Computed values

According to DFT (r2SCAN), LaAu4Zn9 [I4/mcm] has a formation energy of -0.39 eV per atom.
According to DFT (r2SCAN), La2YIr [Pnma, orthorhombic] has a formation energy of -0.53 eV per atom.
At the r²SCAN+rVV10 level, C6H4N2S4 [P2_1/c, monoclinic] shows a formation energy of 0.21 eV per atom.
At the DFT (r2SCAN) level, KVO2(IO3)2·H2O [P2_12_12_1, orthorhombic] shows a formation energy of -1.19 eV per atom.
Experiment gives KCN (Fm-3m) a formation enthalpy of -113 kJ/mol (298 K). According to DFT (r2SCAN), potassium cyanide [Pmmn, orthorhombic] has a formation energy of -0.38 eV per atom.
At the r²SCAN+U level, Tb2CuB8O16 [P2_1/c, monoclinic] shows a formation energy of -2.83 eV per atom.
At the DFT (r2SCAN) level, BaAsO3 [P1, triclinic] shows a formation energy of -2.25 eV per atom.
At the r²SCAN+U level, Cu2NiTaO6 [P1, triclinic] shows a formation energy of -1.64 eV per atom.
According to DFT (r2SCAN), Ru2Rh2Pt [P-3m1] has a formation energy of -0.03 eV per atom.
According to r²SCAN+U, K4CuV5O15Cl [P4, tetragonal] has a formation energy of -2.27 eV per atom.
At the r²SCAN+U level, Li3Fe3CrO8 [C2/m, monoclinic] shows a formation energy of -1.92 eV per atom.
At the r²SCAN+rVV10 level, K2Tl3Br5 [C2/m, monoclinic] shows a formation energy of -1.30 eV per atom.